Computed values

Q: What does r2SCAN+rVV10 give for free-standing TiO$_2$ in the rutile structure (P42/mnm, (110) slab, thickness = 6 cation layers) (2×1 surface cell, unpassivated surfaces, 1 Al_Ti and 1 F_O co-doping per 38 Å² supercell, dopants in the first (outermost) cation layer) (remark: not checked against measurements)?
A: The solution energy (taking up corundum and HF and giving off rutile TiO2 and H2O) is -0.599 eV per Al and the ΔE$_{vac}$(doped) − ΔE$_{vac}$(undoped) with ΔE$_{vac}$ taken as dopant-side face minus far face is -0.08 eV.

Q: What does PBEsol on r2SCAN+rVV10 geometries give for a vacuum-separated HfO$_2$ (111) slab containing 6 cation planes and constructed from the non-centrosymmetric orthorhombic structure (space group Pca2_1) (polar axis c, with 1 × (OH⁻ added on the positive face and H⁺ added on the negative face), doped with 1 Al for Hf and 1 interstitial H per 45 Å² cell, dopants in the middle layers) (remark: not checked against measurements)?
A: The E$_{sol}$ (from α-Al2O3 and H$_2$O, releasing m-HfO$_2$) is 0.943 eV per Al.

Q: What does r2SCAN+rVV10 give for a vacuum-separated ZrO$_2$ (001) slab containing 6 cation planes and constructed from the non-centrosymmetric orthorhombic structure (space group Pca2_1) (P along c, 1×2 supercell, 2 × (OH⁻ on the P+ face, H⁺ on the P− face), 1 Al_Zr and 1 F_O per 53 Å² cell, dopants in the central layers) (remark: not checked against measurements; includes a rearrangement of a face)?
A: The solution energy per aluminium atom from corundum and HF, releasing monoclinic ZrO$_2$ and H$_2$O is -0.210 eV per Al.